Task: estimate the DD-RSH-CAM result for Sr(Sn) in rutile SnO2 (remark: a further charge may be stable).
Answer: highest stable charge state 2 e

Task: estimate the DD-RSH-CAM result for Ti(In) in ordered In0.5Al0.5P (P-4m2) (remark: this method missed its lab check).
Answer: highest stable charge state 1 e and lowest stable defect charge state -1 e

Q: What does DD-RSH-CAM give for Mo(i) in zinc-blende GaP (F-43m) (remark: a lower state may be missing; a charge may not be stable; this method missed its lab check)?
A: The highest stable charge state is 3 e.

Task: estimate the DD-RSH-CAM result for Ni(i) in ZrSiO4 (I41/amd) (remark: a lower state may be missing; this method missed its lab check).
Answer: highest stable charge state 3 e and lowest stable defect charge state -2 e

Q: What does r²SCAN+rVV10 with HSE06 band edges give for I(S) in ordered GeSe0.25S0.75 (P-1) (an ordered alloy, on the 2i site with 3 Ge neighbours at a mean 2.43 Å) (remark: a further charge may be stable; this method missed its lab check)?
A: The highest stable charge state is 1 e and the lowest stable defect charge state is 0.00 e.

Q: What does DD-RSH-CAM give for vanadium replacing aluminum in α-AlF3 (R-3c) (remark: a further charge may be stable; the carriers may be the host's own; a charge may not be stable; this method missed its lab check)?
A: The highest stable charge state is 2 e.

Task: estimate the DD-RSH-CAM result for Al(Zn) in ordered ZnSe0.25S0.75 (P-43m) (an ordered alloy) (remark: this method missed its lab check).
Answer: highest stable charge state 1 e and lowest stable defect charge state 0.00 e

Task: estimate the DFT-HSE06 result for Re on Al's site in GaAl7N8 (Cm) (an ordered alloy, on the 4b site with 4 N neighbours at a mean 1.89 Å) (remark: a charge may not be stable).
Answer: highest stable charge state 4 e

Task: estimate the r²SCAN with HSE06 band edges result for Ba(Ta) in Aurivillius-phase Ta2Bi2SrO9 (Cmc21).
Answer: highest stable charge state 1 e and lowest stable defect charge state -3 e

Q: What does r²SCAN+rVV10 with HSE06 band edges give for Gd(Sb) in orthorhombic Sb2Se3 (Pnma) (on the 4c site with 6 Se neighbours at a mean 2.95 Å) (remark: a charge may not be stable)?
A: The highest stable charge state is 2 e.

Task: estimate the r²SCAN with HSE06 band edges result for Pd on Hf's site in HfO2 (Pca21) (remark: a further charge may be stable).
Answer: highest stable charge state 1 e

Q: What does r²SCAN with HSE06 band edges give for Li(Sc) in cubic Sc2O3 (on the 8a site with 6 O neighbours at a mean 2.12 Å) (remark: a further charge may be stable)?
A: The highest stable charge state is 2 e and the lowest stable defect charge state is -2 e.